PBE+D3(BJ) gives a 2D slab of ZrSSe [P3m1, trigonal] (1L) a cleaving energy of 0.42 J m-2.
LDA gives cubic perovskite CsHgCl3 a bulk modulus B of 42 GPa.
r2SCAN gives the (010) surface plane of intermetallic NiCuAl2 [Cm, monoclinic] (slab thickness = 5.8 Å) (remark: doubtful: it includes the strain energy of another functional's geometry) a surface energy γ of 1.93 J m-2.
r2SCAN gives the (001) surface of In2MoO6 [P42/mnm] (14.4 Å film) a VBM depth below vacuum of 4.89 eV.
PBE+D3(BJ) gives a substitutional Sb dopant in Se [P3_121, trigonal] (1 of 27 replaced) an energy of substitution of 0.01 eV.
optB88-vdW predicts that Sn4HfGe3N8 [Pm] has an electron effective mass m* of 0.60 m_e.
LDA gives the (010) surface plane of orthorhombic Ag2SO4 (slab thickness = 11.3 Å) a CBM depth below vacuum of 5.11 eV.
PBEsol predicts that a Cd dopant on a Na site in nitratine (NaNO3) (1 of 8 replaced) (remark: doubtful: the moment doesn't fit the electron count, so bands are partly filled on this k-mesh) has a total magnetic moment per cell of 0.777 μB and a maximum site-projected spin moment of 0.059 μB.
LDA predicts that a neutral C monovacancy (next to 3 Cr and 3 Mo) in NbMoCr2Al2C2 [P3m1, trigonal] (32-atom supercell) (remark: doubtful: the average over energy may be far from the value at the Fermi level itself, and can even change the other way) has a density of states within about 0.4 eV of the Fermi energy of 0.612 states/eV per atom.
MACE-MPA-0 (machine-learned potential) predicts that CoPdNi [I4mm] has a min. optical phonon freq. at Γ (imag. as negative) of 127.8 cm^-1.
PBEsol gives lithium manganese arsenide (LiMnAs) [P4/nmm, tetragonal] (remark: not the ground state) a lattice constant a of 3.830 Å, a c-axis lattice parameter of 6.171 Å, a density ρ of 5.019 g/cm^3, an avg. NN distance r_NN of 2.432 Å and a minimum interatomic distance of 2.374 Å. When LiMnAs (LiMnP type, P4/nmm) is measured, the density is 4.02 g/cm³ (measured density).
PBEsol gives a S dopant on a P site in Ga2Al2N3P [P3m1, trigonal] (1 of 4 replaced) a lattice constant a of 3.301 Å, a c-axis lattice parameter of 11.02 Å, an average of the 4 shortest interatomic distances from the doping site of 2.306 Å and a ΔV/V (per-atom volumes) of 0.491 %.
PBEsol predicts that a neutral Ge monovacancy (site 7 of 8) in Ge2Si [P3m1, trigonal] (36-atom supercell) (remark: doubtful) has a total magnetic moment per cell of 0.303 μB and a maximum site-projected spin moment of 0.044 μB.
HSE06@PBE predicts that neutral S on the Se site (site 3 of 4) in ordered GeS0.25Se1.75 [C2, monoclinic] (36-atom supercell) has a calculated max. energy gap near E_F of 2.658 eV and a calculated energy separation between the highest filled and lowest empty states of 2.658 eV.
WC gives the (010) surface plane of lanthanum scandium indium oxide (La2ScInO6) [P2_1/c, monoclinic] (slab thickness = 11.7 Å) a calculated minimum direct band gap of 2.996 eV.
PBEsol gives a neutral P monovacancy (site 1 of 5) in Ga4Al2P5As [Pmm2, orthorhombic] (48-atom supercell) a mean radial shift ⟨Δr⟩ of the defect's first neighbours (negative if inward) of -0.213 Å and a maximum host-atom displacement of 0.263 Å.
LDA predicts that neutral Pb on the Al site in aluminum lead vanadium oxide (AlPb2VO6) [Amm2, orthorhombic] (40-atom supercell) (remark: doubtful: the moment doesn't fit the electron count, so bands are partly filled on this k-mesh) has a total magnetic moment per cell of 0.702 μB and a maximum site-projected spin moment of 0.167 μB.
PET-OMat-S (machine-learned potential) gives a Li dopant on a Zn site in ordered Mg0.75Zn0.25O [Cmmm, orthorhombic] (1 of 4 replaced) an energy of substitution of -0.30 eV.
PBEsol predicts that neutral Si on the C site (site 2 of 5) in 15R-SiC (40-atom supercell) has a mean radial shift ⟨Δr⟩ of the defect's first neighbours (negative if inward) of 0.231 Å and a maximum host-atom displacement of 0.308 Å.
PBE predicts that a film, in (001) orientation, of titanium carbide (TiC) (with a thickness of about 9 Å) has a density of states within about 0.2 eV of the Fermi energy of 0.173 states/eV per atom.
PBE+D3(BJ) predicts that alpha-NaH2N (remark: doubtful: it includes the strain energy of another functional's geometry) has a formation enthalpy of -0.41 eV per atom. When it is measured, the formation enthalpy is -28.4 kcal/mol (298 K).
PBE predicts that a F dopant on a N site (next to 6 Zr) in hafnium zirconium nitride (HfZr2N3) [P-3m1, trigonal] (doped with 8.33% fluorine) (remark: doubtful: the average over energy may be far from the value at the Fermi level itself, and can even change the other way) has a density of states within about 0.4 eV of the Fermi energy of 0.338 states/eV per atom.
PBEsol gives ordered Ga0.8Al0.2As [Imm2, orthorhombic] a hole effective mass m_h* harmonically averaged over directions of 0.100 m_e.
HSE06@PBE gives ordered Ge0.375Si0.625 [R3m, rhombohedral] a calculated max. energy gap near E_F of 1.137 eV and a calculated energy separation between the highest filled and lowest empty states of 1.137 eV.
PBEsol gives a 2D slab of In2GaSe2S an avg. NN distance r_NN of 2.492 Å, a thickness t measured between outermost atomic centres of 5.299 Å, a lattice constant a of 3.850 Å, a b lattice parameter of 20.04 Å, an average distance from In to its 4 nearest neighbors of 2.601 Å and an average distance from Ga to its 4 nearest neighbors of 2.509 Å.
PBE gives Ba3TaNbO8 [R3m] a ΔE_mix vs. R-3m Ba3Nb2O8 and R-3m Ba3Ta2O8 of 0.033 meV/atom.
LDA gives Y2LaScSi4O14 [C2, monoclinic] a V/N of 12.6 Å^3/atom.
MACE-MPA-0 (machine-learned potential) predicts that SnHfGeSiO8 [Imm2, orthorhombic] has a ΔE_mix vs. Imm2 SnGe2SiO8 and Imm2 SnHf2SiO8 of 10.33 meV/atom.
PBE+D3(BJ) gives HfSSe [P-3m1, trigonal] a calculated band gap of 0.55 eV.
PBEsol gives a film, in (010) orientation, of cobalt copper silicide (CoCuSi2) (about 11 Å thick, orientation given in the ordered crystal's axes, with gold in place of the outermost copper) a density of states within about 0.2 eV of the Fermi energy of 0.532 states/eV per atom.
PW91 predicts that zinc-blende Sn0.5Ge0.5 has a density of states within about 0.4 eV of the Fermi energy of 0.079 states/eV per atom.
r2SCAN+D3(BJ) predicts that a sheet of VF4 [P21/c] (2 layers) has a VBM depth below vacuum of 8.30 eV.